InGeSe3 (space group P-31m, no. 162) by strained cells' stresses (r²SCAN+rVV10) -> longitudinal (P-wave) modulus fed into AMSET 56 GPa
TlPt2Se3 (space group P-3m1, no. 164) by strained cells' stresses (r²SCAN+rVV10) -> longitudinal (P-wave) modulus fed into AMSET 73 GPa